PdPtSi (space group I-4m2) was studied in PBEsol (remark: without LO-TO splitting), where its highest Γ-point phonon frequency equals 332 cm-1.